Simulation summary

Ca2TaTe4 (P1, #1) / r2SCAN meta-GGA / heat of formation: -1.24 eV per atom
F6SeZn (P-1, #2) / r²SCAN+rVV10 / volume per atom: 13.9 Å³/atom
α-SnS (Pnma), no spin / r²SCAN+rVV10 / theoretical density: 5.10 g cm⁻³ / cohesive energy per atom: 3.79 eV per atom [experiment: SnS (Pnma): density = 5.08 g/cm³ (288 to 298 K), cohesive energy = 3.53 eV per atom (heats of formation)]
CaNi2Si2 (I4/mmm), (105) surface, no spin / r2SCAN meta-GGA / surface energy: 1.42 J/m²
Sr4Bi6O19 (I23) / r²SCAN+rVV10 / bulk elastic modulus: 48 GPa
Co2Sn3Te3 (R-3) / r2SCAN meta-GGA / volume per atom: 23.8 Å³/atom
Co3V5Y (Pmma, #51) / r2SCAN meta-GGA / net magnetic moment μ: 0.23 μ_B/atom
Mo2N3Y (P6_3/mcm, #193) / r2SCAN meta-GGA / volume per atom: 11.1 Å³/atom